Sr3ZrTiRuO9 (space group P3m1, no. 156), ε = -2.4% along [0001], all other strain components zero; DFT (r2SCAN); density of states within about 0.4 eV of the Fermi level: 0.155 states/eV per atom; spin polarisation near the Fermi level: -98.92 %; largest spin moment on one atom: 1.102 μB
TiTaNbC3 (space group P-3m1, no. 164), P-3m1 configuration, 0% heteroatomic pairs; rev-vdW-DF2; density of states within about 0.4 eV of the Fermi level: 0.318 states/eV per atom; energy relative to the P-3m1 order with 33% unlike pairs: 10.85 meV/atom
Sr5Si3 (space group I4/mcm, no. 140); DFT (r2SCAN) (remark: doubtful); density of states within about 0.4 eV of the Fermi level: 0.393 states/eV per atom
ordered W0.25Mo0.75S0.25Te1.75 (space group Pm, no. 6), under +6.75% shear between [010] and [001]; DFT (LDA); density of states within about 0.4 eV of the Fermi level: 0.348 states/eV per atom
ordered Fe2Si0.25Ge0.75 (space group P-6m2, no. 187), at 2.5 gigapascals; DFT-PBEsol; density of states within about 0.4 eV of the Fermi level: 1.067 states/eV per atom; spin polarisation near the Fermi level: -40.41 %; largest spin moment on one atom: 2.178 μB
NbW2MoS8 (space group P3m1, no. 156), +1.6% (0001) biaxial strain; DFT-PBEsol (remark: doubtful); density of states within about 0.4 eV of the Fermi level: 0.185 states/eV per atom
NiPtAg6Cu8 (space group Pm, no. 6); DFT-PBEsol; density of states within about 0.4 eV of the Fermi level: 0.395 states/eV per atom
Ga4B2N3Sb3 (space group Cm); DFT-PBEsol; density of states within about 0.4 eV of the Fermi level: 0.274 states/eV per atom
HfV4S5Se5 (space group P3m1, no. 156), at 2 gigapascals; vdW-DF-cx; density of states within about 0.4 eV of the Fermi level: 0.620 states/eV per atom; spin polarisation near the Fermi level: 12.81 %; largest spin moment on one atom: 0.708 μB
Pb2SnNb3O9 (space group P-3m1, no. 164), +2% [11-20] uniaxial strain; vdW-DF-cx; density of states within about 0.4 eV of the Fermi level: 0.344 states/eV per atom
ordered Hf0.5Ti0.5V2H4 (space group I-4, no. 82), at 4 gigapascals; DFT (r2SCAN); density of states within about 0.4 eV of the Fermi level: 0.455 states/eV per atom
HfTi2SnS8 (space group C2/m); SCAN; density of states within about 0.4 eV of the Fermi level: 0.132 states/eV per atom